First-principles data

| compound | symmetry | case | functional | result |
|---|---|---|---|---|
| Co3Pt | I4/mmm, No. 139 | - | PBEsol | density of states within about 0.4 eV of the Fermi level 1.160 states/eV per atom; spin polarisation near the Fermi level -54.85 %; largest spin moment on one atom 1.701 μB; orbital moment of the most magnetic element 0.067 μB; shear modulus (Hill average) 108.7 GPa; Young's modulus (Hill average) 283.7 GPa |
| AuCu2S2 | I4/mmm, No. 139 | - | AM05 | density of states within about 0.4 eV of the Fermi level 0.197 states/eV per atom |
| TaVSi4 | P4/mmm, No. 123 | superlattice, 1/1 stacking | WC | density of states within about 0.4 eV of the Fermi level 0.352 states/eV per atom |
| V2CSn MAX phase | - | - | optB88-vdW | density of states within about 0.4 eV of the Fermi level 0.799 states/eV per atom |
| full-Heusler MnFe2Si | - | - | WC | density of states within about 0.4 eV of the Fermi level 0.823 states/eV per atom; largest spin moment on one atom 2.343 μB; magnetocrystalline anisotropy (positive for an easy axis) 0.000 meV/atom; magnetocrystalline anisotropy per volume (positive for an easy axis) 0.000 MJ/m³; orbital moment of the most magnetic element 0.020 μB |
| Y2AlSn2 | Immm, No. 71 | - | HISS | density of states within about 0.4 eV of the Fermi level 0.410 states/eV per atom |
| VPdPt | Pmmn, No. 59 | superlattice, 2/2 stacking | vdW-DF3-opt2 | density of states within about 0.4 eV of the Fermi level 0.792 states/eV per atom |
| AgAuAl2 | Pm, No. 6 | superlattice, 1/1 stacking | HSE06 | density of states within about 0.4 eV of the Fermi level 0.191 states/eV per atom |